First-principles data

When cristobalite-like BPO<sub>4</sub> is calculated with AFQMC on cohesion (with the RPA's size correction), the cohesive energy from auxiliary-field quantum Monte Carlo is 5.92 eV atom⁻¹ and the fraction of the cohesive energy due to electron correlation is 33 %. We ran AFQMC on cohesion (with the RPA's size correction) on lithium niobite (LiNbO<sub>2</sub>) and found that its cohesive energy from auxiliary-field quantum Monte Carlo is 6.20 eV atom⁻¹ and its fraction of the cohesive energy due to electron correlation is 45 %. We ran AFQMC on cohesion (with the RPA's size correction) on Rb<sub>2</sub>KAsBr<sub>6</sub> in Fm-3m and found that its cohesive energy from auxiliary-field quantum Monte Carlo is 2.748 eV atom⁻¹ and its fraction of the cohesive energy due to electron correlation is 40 %. When GaAsO<sub>4</sub> in C222<sub>1</sub> is calculated with AFQMC on cohesion (with the RPA's size correction), the cohesive energy from auxiliary-field quantum Monte Carlo is 4.516 eV atom⁻¹ and the fraction of the cohesive energy due to electron correlation is 45 %. We ran AFQMC on cohesion (with the RPA's size correction) on Rb<sub>2</sub>LiTlF<sub>6</sub> in Fm-3m and found that its cohesive energy from auxiliary-field quantum Monte Carlo is 3.748 eV atom⁻¹ and its fraction of the cohesive energy due to electron correlation is 34 %. When ZnBe3Te4 in P-43m is calculated with AFQMC on cohesion (with the RPA's size correction), the cohesive energy from auxiliary-field quantum Monte Carlo is 3.185 eV atom⁻¹ and the fraction of the cohesive energy due to electron correlation is 36 %. When BaTe2 in I4/mcm is calculated with AFQMC on cohesion (with the RPA's size correction), the cohesive energy from auxiliary-field quantum Monte Carlo is 3.621 eV atom⁻¹ and the fraction of the cohesive energy due to electron correlation is 40 %. When NaGe2N3 in Cmc21 is calculated with AFQMC on cohesion (with the RPA's size correction), the cohesive energy from auxiliary-field quantum Monte Carlo is 4.30 eV atom⁻¹ and the fraction of the cohesive energy due to electron correlation is 49.5 %. We ran AFQMC on cohesion (with the RPA's size correction) on chalcopyrite LiGaTe<sub>2</sub> and found that its cohesive energy from auxiliary-field quantum Monte Carlo is 3.07 eV atom⁻¹ and its fraction of the cohesive energy due to electron correlation is 40.4 %. When MgZn<sub>3</sub>S<sub>4</sub> in P-43m is calculated with AFQMC on cohesion (with the RPA's size correction), the cohesive energy from auxiliary-field quantum Monte Carlo is 3.38 eV atom⁻¹ and the fraction of the cohesive energy due to electron correlation is 34 %. We ran AFQMC on cohesion (with the RPA's size correction) on MgHgSi<sub>2</sub>As<sub>4</sub> in I-4 and found that its cohesive energy from auxiliary-field quantum Monte Carlo is 3.151 eV atom⁻¹ and its fraction of the cohesive energy due to electron correlation is 52 %. When ilmenite AgSbO3 in R-3 is calculated with AFQMC on cohesion (with the RPA's size correction), the cohesive energy from auxiliary-field quantum Monte Carlo is 3.897 eV atom⁻¹ and the fraction of the cohesive energy due to electron correlation is 56 %. When BaMg2O3 in C2/m is calculated with AFQMC on cohesion (with the RPA's size correction), the cohesive energy from auxiliary-field quantum Monte Carlo is 4.94 eV atom⁻¹ and the fraction of the cohesive energy due to electron correlation is 34 %. We ran AFQMC on cohesion (with the RPA's size correction) on Ba5SrO6 in C2/m and found that its cohesive energy from auxiliary-field quantum Monte Carlo is 5.11 eV atom⁻¹ and its fraction of the cohesive energy due to electron correlation is 40 %. When CaAl<sub>2</sub>Se<sub>2</sub>S<sub>2</sub> in Ama2 is calculated with AFQMC on cohesion (with the RPA's size correction), the cohesive energy from auxiliary-field quantum Monte Carlo is 4.442 eV atom⁻¹ and the fraction of the cohesive energy due to electron correlation is 32 %. When BaGe<sub>6</sub>N<sub>8</sub> in Imm2 is calculated with AFQMC on cohesion (with the RPA's size correction), the cohesive energy from auxiliary-field quantum Monte Carlo is 4.69 eV atom⁻¹ and the fraction of the cohesive energy due to electron correlation is 49.2 %.